Crystal, Space group, Functional, "Unscreened plasma frequency (r2SCAN, spin-orbit corrected where applicable) [eV]"
SnIn2Na3, No. 11, "the bands' velocities (r2SCAN, with PBEsol's spin-orbit correction)", 3.04
PbCaLi, No. 187, "the bands' velocities (r2SCAN, with PBEsol's spin-orbit correction)", 2.15